{"formula": "tetragonal KNiF2", "sg": "P4/mmm, no. 123", "case": "start: HSE06", "xc": "DFT (HSE06)", "HSE06 generalized Kohn–Sham gap underlying the G₀W₀ calculation [eV]": 2.48}